DFT results

tetragonal Sc₅Mg₂RhPt₂ (space group P4/mbm) / r²SCAN / states at Fermi level with spin-orbit coupling: 0.70 per eV per atom / cohesive energy with spin-orbit coupling: 4.67 eV/atom